First-principles data

## fluorinated monoclinic ZrO$_2$(-111) surface at a F coverage of 18.0 nm⁻², reaction Zr* + 4 F* + 2 H(Me2amd)(g) → Zr vacancy + ZrF2(Me2amd)2(g) + 2 HF(g) (Me2amd = N,N'-dimethylacetamidinate) at a top Zr atom (originally bonded to already come out onto the surface, 6.4 Å from its site, and has 6 F), after surface restructuring, in a cell of 1.33 nm²
rev-vdW-DF2//r2SCAN+rVV10 results
remark: r2SCAN+rVV10 missed its lab check on which materials etch; the surface has many rebuilt forms, and lower ones may exist; the surface is metastable, as it has a lower form
overall reaction energy per atom removed: 2.89 eV

## baddeleyite (ZrO$_2$), hydrogen interstitial neighboring a zirconium vacancy defect, charge -3, C1 symmetry, atom: the defect's H, with 1 O as neighbours
r²SCAN results
remark: the structure may be metastable in r2SCAN
d(H···O) to the closest acceptor that O–H points towards: 1.83 Å
O···O distance to the nearest acceptor that the O–H bond points toward: 2.75 Å
O–H···O bond angle for the closest acceptor that O–H points towards: 153 °

## gas-phase dissociation AlMe3(NMe3)⁺ → AlMe2(NMe3) + CH3⁺
ωB97M-V//ωB97X-D3(BJ) results
remark: not checked against measurements
dissociation energy (T = 0 K): 5.75 eV

## Sc-doped wurtzite ZnO with Sc on 4.17% of cation sites and charge-compensating vacancies on 2.08% of cation sites, no applied stress, one quasirandom Zn$_{45}$Sc$_2$O$_{48}$ supercell, lowest-energy route found for polarity inversion of 48 f.u., path unconstrained
r²SCAN results
remark: not checked against measurements
energy barrier to polarisation reversal, ΔE$_b$: 48.1 meV per formula unit

## monoclinic Ga$_2$O$_3$, tungsten incorporated on the gallium sublattice, Ga site, CN = 6 (O), d$_{avg}$ = 2.00 Å, M = 0 μB (q = +3), 1 μB (q = +2)
r²SCAN results
remark: such values missed their lab check
FWHM at 0 K of the luminescence from electron capture by a centre of charge +3: 0.53 eV

## zircon-type HfSiO$_4$, hydrogen interstitial neighboring a hydrogen interstitial, net charge 0 e
r²SCAN results
remark: such values missed their lab check, which had only other elements; the frozen core may make Hf's shifts 10 to 20% too large
initial-state Hf 4f BE shift vs. pristine bulk (one atom, 2.2 Å from defect center): 0.21 eV
initial-state Hf 4f core-level binding-energy shift relative to the perfect crystal, averaged over 2 atoms 2.8 Å from the defect center: 0.11 eV

## an adlayer of atomic Si on Co/Si-terminated CoSi(100), 1.17 nm² cell
rev-vdW-DF2 results
remark: at best metastable in rev-vdW-DF2
Φ at 16.2 adsorbates per nm²: 4.51 eV
average Bader charge per adsorbate at a coverage of 16.2 nm⁻²: 0.08 e

## amorphous indium gallium zinc oxide with an atomic ratio of In:Ga:Zn = 1:3:2, In atom (bonded to 5 O; 3.63 Å from the defect) at an O vacancy holding two H (charge +2; as one H on metal and a hydroxyl; the missing O was bonded to 2 Ga and 1 Zn; nearest metals Ga at 1.7 Å, Zn at 1.9 Å, Ga at 2.5 Å, Ga at 3.1 Å and In at 3.5 Å)
HSE06 on r2SCAN geometries results
remark: such values missed their lab check, which had only other elements; a learned potential made the glass
¹¹⁵In quadrupolar coupling constant C_Q: 248 MHz

## AlFI$_2$ adsorbed on the Al-terminated Al$_3$Ta(110) surface
detailed balance with unit sticking on RPBE//rev-vdW-DF2 results
remark: the same calculation in rev-vdW-DF2 missed its lab check on binding energies
log10 of the desorption rate constant in s⁻¹ at 200 °C: 0.1
log10 of the desorption rate constant in s⁻¹ at 300 °C: 3.1
log10 of the desorption rate constant in s⁻¹ at 400 °C: 5.2

## gas-phase reaction SiMe3(NHEt) → SiHMe3 + HN=CHMe
ωB97M-V//PBE0-D3(BJ) results
remark: not checked against measurements
ΔrH(298 K): 145.6 kJ/mol
free energy change ΔG for the reaction at 298 K, 1 bar: 99 kJ/mol
free energy change ΔG for the reaction at 500 K, 1 bar: 66 kJ/mol
free energy change ΔG for the reaction at 700 K, 1 bar: 33 kJ/mol

## the gas-phase protolysis IrF6 + N2H4 → Ir(NH2NH)F5 + HF
PBE0-D3(BJ)//ωB97X-D3(BJ) results
remark: the same calculation in ωB97M-V missed its lab check on transition metals' reaction enthalpies; spin-contaminated; strong spin-orbit coupling is left out
reaction enthalpy ΔH$_r$ (298 K): -225.5 kJ/mol

## Ir(111), with a quarter layer of O in fcc hollows (2×2), intact adsorbed H2O2, coverage 0.98 per nm²
r2SCAN on r2SCAN+rVV10 geometries results
remark: at best metastable, as a reacted form is lower
work function after adsorption: 5.65 eV

## amorphous SiO$_2$ with 4.1 OH/nm², reaction O-[C3H9Si]* + Hf(OtBu)4 → O-Hf(OtBu)3* + [C3H9Si]OtBu (Hf(OtBu)4 = tetrakis(tert-butoxo)hafnium) at a full inhibitor layer of (dimethylamino)trimethylsilane (bound by SiMe3(NMe2) + H* → SiC3H9* + C2H7N; 2.8 per nm²), 10 Pa gas pressure, 1.45 nm² cell
transition-state theory on optB88-vdW//r2SCAN+rVV10 results
remark: not checked against measurements; one patch of a glass that a learned potential made; the slab has a lower form; with estimated vibrations
log10 of the site-normalised net rate (s⁻¹) at 150 °C, parallel reactions not considered: -29.0
log10 of the site-normalised net rate (s⁻¹) at 250 °C, parallel reactions not considered: -25.1
log10 of the site-normalised net rate (s⁻¹) at 350 °C, parallel reactions not considered: -22.4

## the reaction Rh(acac)(CO)* → Rh(acac)* + CO* on Al/Rh-terminated RhAl(110), acac: acetylacetonate
harmonic transition-state theory on optB88-vdW//rev-vdW-DF2 results
remark: the same calculation in rev-vdW-DF2 missed its lab check on barriers; an earlier saddle may be higher
log10 of the forward rate coefficient in s⁻¹ at 200 °C: 7.7
log10 of the forward rate coefficient in s⁻¹ at 300 °C: 8.5
log10 of the forward rate coefficient in s⁻¹ at 400 °C: 9.1
log10 of the reverse rate constant in s⁻¹ at 300 °C, per site at unit coverages: 9.6

## gaseous W(CO)4(NH3), name: amminetetracarbonyltungsten
binary-encounter-Bethe (BEB) theory on Hartree-Fock orbitals with an ωB97M-V threshold results
remark: not checked against measurements; Hartree-Fock's electronic state may differ from DFT's
total EI cross section (8 eV): 0.187 Å²
total EI cross section (10 eV): 1.45 Å²
total EI cross section (12 eV): 2.62 Å²
total EI cross section (15 eV): 4.01 Å²
total EI cross section (20 eV): 7.00 Å²
total EI cross section (30 eV): 12.7 Å²

## bare Cu(111), surface Cu atom (bonded to 9 Cu, and to O of the adsorbate; 0.1 Å above the adsorbate-free surface's top heavy atom; one of 2 alike) beside intact adsorbed hexafluoroacetylacetone (enol), coverage 1.14 per nm²
r2SCAN on r2SCAN+rVV10 geometries results
ground-state QTAIM charge of Cu: 0.20 e
Bader charge on Cu in the core-hole state, including the charge of the hole: 0.69 e

## gaseous Sn(vinyl)4, name: tetravinyltin
ωB97M-V//ωB97X-D3(BJ) results
remark: not checked against measurements
vertical ionisation energy (VIE): 9.41 eV
adiabatic ionization energy: 8.58 eV

## atomic chlorine adsorbed as a layer on Si-terminated tetragonal WSi$_2$(112), 1.24 nm² of surface per periodic cell
rev-vdW-DF2 results
remark: not checked against measurements; the surface itself rearranges; may be far too high, as forms that rebuild the surface were set aside
ΔE$_f$ per adsorbate at 12.9 nm^-2 vs. Cl$_2$(g), mean: -1.49 eV
ΔE$_f$ per adsorbate at 14.5 nm^-2 vs. Cl$_2$(g), mean: -0.85 eV

## gas-phase reaction Zn(C2H5)(hfac) → Zn(hfac) + C2H5, hfac: hexafluoroacetylacetonate
a collision-limit estimate on ωB97M-V//PBE0-D3(BJ) with Lindemann falloff results
remark: not checked against measurements
log10 of an upper bound on the rate constant in s⁻¹ at 300 °C, in 100 Pa of N$_2$: -6.6

## Ru(CH$_3$)* + H* → Ru* + CH$_4$* on Ru(0001)
rev-vdW-DF2 results
remark: this method puts whole depositions too far uphill
reaction energy relative to isolated adsorbed species, without coadsorbate interactions: 0.42 eV

## 4H-SiC (P6$_3$mc), zinc incorporated on the carbon sublattice, 4H, C(h) site, charge state +1, 3 unpaired electrons, free-carrier scattering neglected, defect concentration 1×10²⁰ cm⁻³, directionally averaged
r2SCAN + T-matrix and Boltzmann transport results
remark: this method missed its lab check on dopants that give free carriers; the defect's scattering is probably a little low; leaves out scattering by the defect's spin or reorientation
phonon thermal conductivity at 200 K: 273 W m-1 K-1
phonon thermal conductivity at 400 K: 127 W m-1 K-1
phonon thermal conductivity at 600 K: 88.1 W m-1 K-1

## the reaction N2H4* + Cl* → NH2NH* + HCl* on Mo(110)
harmonic transition-state theory on rev-vdW-DF2 results
remark: this method missed its lab check on barriers; only an estimate, as no saddle converged
200 °C forward rate constant per site at unit coverages, log10(k/s⁻¹): -6.2
300 °C forward rate constant per site at unit coverages, log10(k/s⁻¹): -2.6
400 °C forward rate constant per site at unit coverages, log10(k/s⁻¹): -0.1
log10 of the reverse rate constant in s⁻¹ at 300 °C, per site at unit coverages: 5.8

## Zn/Hf co-substituted wurtzite GaN with cation-site fractions of 8.33% Zn and 8.33% Hf, (0001) layer biaxially strained by 0%, one Ga$_{40}$Zn$_4$Hf$_4$N$_{48}$ quasirandom cell, no configurational averaging
GGA-PBEsol results
remark: the same calculation in r2SCAN+rVV10 missed its lab check
optical dielectric constant normal to the c-axis: 6.18
extraordinary component of the high-frequency dielectric tensor, E ∥ c: 6.45

## polar orthorhombic (Pca21) Hf0.5Zr0.5O2 with Er on 6.25% of the cation sites and compensating vacancies on 1.56% of the O sites, (111) film at +2% biaxial strain, one quasi-random Hf15Zr15Er2O63 cell
r2SCAN+rVV10 results
average Born effective charge of Er: 3.91 e
average Born effective charge of Hf: 5.22 e
average Born effective charge of Zr: 5.29 e
average Born effective charge of O: -2.63 e